At the DFT (r2SCAN) level, ZnBe3Te4 (R3m) shows a lattice thermal conductivity κa at room temperature from r2SCAN BTE calculations of 27.76 W/mK, a lattice thermal conductivity along the b axis at room temperature (BTE, r2SCAN) of 27.76 W/mK, a phonon thermal conductivity along the c axis at room temperature from r2SCAN Boltzmann transport calculations of 16.30 W/mK, a phonon MFP at 50% of cumulative κL at room temperature from the Boltzmann transport equation with r2SCAN of 104.7 nm, an isotopically pure average lattice thermal conductivity at room temperature (r2SCAN, BTE) of 28.06 W/mK and a τ_4ph⁻¹/τ_tot⁻¹ for heat-carrying modes (r2SCAN-BTE, T = 300 K) of 9.3 %.
At the DFT (r2SCAN) level, HfZrO4 (P21/c) shows a lattice thermal conductivity κa at room temperature from r2SCAN BTE calculations of 13.92 W/mK, a lattice thermal conductivity along the b axis at room temperature (BTE, r2SCAN) of 12.85 W/mK, a phonon thermal conductivity along the c axis at room temperature from r2SCAN Boltzmann transport calculations of 15.22 W/mK, a phonon MFP at 50% of cumulative κL at room temperature from the Boltzmann transport equation with r2SCAN of 32.3 nm, an isotopically pure average lattice thermal conductivity at room temperature (r2SCAN, BTE) of 14.55 W/mK and a τ_4ph⁻¹/τ_tot⁻¹ for heat-carrying modes (r2SCAN-BTE, T = 300 K) of 5.7 %.
At the DFT (r2SCAN) level, Zn3Se2S (Cc) shows a lattice thermal conductivity κa at room temperature from r2SCAN BTE calculations of 15.43 W/mK, a lattice thermal conductivity along the b axis at room temperature (BTE, r2SCAN) of 13.85 W/mK, a phonon thermal conductivity along the c axis at room temperature from r2SCAN Boltzmann transport calculations of 15.15 W/mK, a phonon MFP at 50% of cumulative κL at room temperature from the Boltzmann transport equation with r2SCAN of 225.5 nm, an isotopically pure average lattice thermal conductivity at room temperature (r2SCAN, BTE) of 15.25 W/mK and a τ_4ph⁻¹/τ_tot⁻¹ for heat-carrying modes (r2SCAN-BTE, T = 300 K) of 12.8 %.
According to DFT (r2SCAN), SrZnPF (P4/nmm) has a lattice thermal conductivity κa at room temperature from r2SCAN BTE calculations of 6.75 W/mK, a lattice thermal conductivity along the b axis at room temperature (BTE, r2SCAN) of 6.75 W/mK, a phonon thermal conductivity along the c axis at room temperature from r2SCAN Boltzmann transport calculations of 4.48 W/mK, a phonon MFP at 50% of cumulative κL at room temperature from the Boltzmann transport equation with r2SCAN of 31.8 nm, an isotopically pure average lattice thermal conductivity at room temperature (r2SCAN, BTE) of 6.07 W/mK and a τ_4ph⁻¹/τ_tot⁻¹ for heat-carrying modes (r2SCAN-BTE, T = 300 K) of 8.0 %.
At the DFT (r2SCAN) level, AgCuCdSiSe4 (I-4) shows a lattice thermal conductivity κa at room temperature from r2SCAN BTE calculations of 1.22 W/mK, a lattice thermal conductivity along the b axis at room temperature (BTE, r2SCAN) of 1.22 W/mK, a phonon thermal conductivity along the c axis at room temperature from r2SCAN Boltzmann transport calculations of 1.01 W/mK, a phonon MFP at 50% of cumulative κL at room temperature from the Boltzmann transport equation with r2SCAN of 45.4 nm, an isotopically pure average lattice thermal conductivity at room temperature (r2SCAN, BTE) of 1.16 W/mK and a τ_4ph⁻¹/τ_tot⁻¹ for heat-carrying modes (r2SCAN-BTE, T = 300 K) of 22.0 %.
According to DFT (r2SCAN), CuGePS (R3m) (remark: without scattering by electrons) has a lattice thermal conductivity κa at room temperature from r2SCAN BTE calculations of 19.55 W/mK, a lattice thermal conductivity along the b axis at room temperature (BTE, r2SCAN) of 19.55 W/mK, a phonon thermal conductivity along the c axis at room temperature from r2SCAN Boltzmann transport calculations of 17.11 W/mK, an isotopically pure average lattice thermal conductivity at room temperature (r2SCAN, BTE) of 19.37 W/mK and a max. principal κL (300 K, BTE, r2SCAN) of 19.55 W/mK.
According to DFT (r2SCAN), RbScTe2 (R-3m) has a lattice thermal conductivity κa at room temperature from r2SCAN BTE calculations of 2.87 W/mK, a lattice thermal conductivity along the b axis at room temperature (BTE, r2SCAN) of 2.87 W/mK, a phonon thermal conductivity along the c axis at room temperature from r2SCAN Boltzmann transport calculations of 2.22 W/mK, a phonon MFP at 50% of cumulative κL at room temperature from the Boltzmann transport equation with r2SCAN of 11.8 nm, an isotopically pure average lattice thermal conductivity at room temperature (r2SCAN, BTE) of 2.69 W/mK and a τ_4ph⁻¹/τ_tot⁻¹ for heat-carrying modes (r2SCAN-BTE, T = 300 K) of 12.2 %.
According to DFT (r2SCAN), CsHoO2 (P63/mmc) has a lattice thermal conductivity κa at room temperature from r2SCAN BTE calculations of 8.91 W/mK, a lattice thermal conductivity along the b axis at room temperature (BTE, r2SCAN) of 8.91 W/mK, a phonon thermal conductivity along the c axis at room temperature from r2SCAN Boltzmann transport calculations of 4.91 W/mK, a phonon MFP at 50% of cumulative κL at room temperature from the Boltzmann transport equation with r2SCAN of 22.5 nm, an isotopically pure average lattice thermal conductivity at room temperature (r2SCAN, BTE) of 7.58 W/mK and a τ_4ph⁻¹/τ_tot⁻¹ for heat-carrying modes (r2SCAN-BTE, T = 300 K) of 9.3 %.
At the DFT (r2SCAN) level, MgTi2O2(PO4)2 (P21/c) shows a lattice thermal conductivity κa at room temperature from r2SCAN BTE calculations of 6.05 W/mK, a lattice thermal conductivity along the b axis at room temperature (BTE, r2SCAN) of 5.46 W/mK, a phonon thermal conductivity along the c axis at room temperature from r2SCAN Boltzmann transport calculations of 5.46 W/mK, a phonon MFP at 50% of cumulative κL at room temperature from the Boltzmann transport equation with r2SCAN of 27.6 nm, an isotopically pure average lattice thermal conductivity at room temperature (r2SCAN, BTE) of 5.83 W/mK and a τ_4ph⁻¹/τ_tot⁻¹ for heat-carrying modes (r2SCAN-BTE, T = 300 K) of 8.0 %.
At the DFT (r2SCAN) level, PrGaO3 (Pnma) shows a lattice thermal conductivity κa at room temperature from r2SCAN BTE calculations of 5.08 W/mK, a lattice thermal conductivity along the b axis at room temperature (BTE, r2SCAN) of 5.77 W/mK, a phonon thermal conductivity along the c axis at room temperature from r2SCAN Boltzmann transport calculations of 6.56 W/mK, a phonon MFP at 50% of cumulative κL at room temperature from the Boltzmann transport equation with r2SCAN of 43.6 nm, an isotopically pure average lattice thermal conductivity at room temperature (r2SCAN, BTE) of 5.83 W/mK and a τ_4ph⁻¹/τ_tot⁻¹ for heat-carrying modes (r2SCAN-BTE, T = 300 K) of 5.1 %.
According to r2SCAN+rVV10, defect chalcopyrite ZnGa2Se4 (I-4) has a lattice thermal conductivity κa at room temperature from r2SCAN BTE calculations of 7.82 W/mK, a lattice thermal conductivity along the b axis at room temperature (BTE, r2SCAN) of 7.82 W/mK, a phonon thermal conductivity along the c axis at room temperature from r2SCAN Boltzmann transport calculations of 10.15 W/mK, a phonon MFP at 50% of cumulative κL at room temperature from the Boltzmann transport equation with r2SCAN of 102.1 nm, an isotopically pure average lattice thermal conductivity at room temperature (r2SCAN, BTE) of 8.88 W/mK and a τ_4ph⁻¹/τ_tot⁻¹ for heat-carrying modes (r2SCAN-BTE, T = 300 K) of 7.3 %.
At the DFT (r2SCAN) level, OsSn (P213) shows a lattice thermal conductivity κa at room temperature from r2SCAN BTE calculations of 3.41 W/mK, a lattice thermal conductivity along the b axis at room temperature (BTE, r2SCAN) of 3.41 W/mK, a phonon thermal conductivity along the c axis at room temperature from r2SCAN Boltzmann transport calculations of 3.41 W/mK, a phonon MFP at 50% of cumulative κL at room temperature from the Boltzmann transport equation with r2SCAN of 22.2 nm, an isotopically pure average lattice thermal conductivity at room temperature (r2SCAN, BTE) of 3.44 W/mK and a τ_4ph⁻¹/τ_tot⁻¹ for heat-carrying modes (r2SCAN-BTE, T = 300 K) of 4.5 %.